Formula; Symmetry; Case; Theory; Defect formation energy [eV]
orthorhombic ordered Sn₀.₅Si₀.₅O₂; Cmmm; neutral Si-site vacancy, pure-element reservoirs, 24-atom supercell; PBEsol; 13.51